Simulation summary

Mo at the Σ5 (210)[001] symmetric tilt grain boundary in bcc W, 1.11 solute atoms per nm²; DFT-PBEsol (remark: the same calculation in r2SCAN missed its lab check); ΔE$_{seg}$ of the lowest-energy segregation site vs. the most stable bulk W site (negative = favourable): -0.21 eV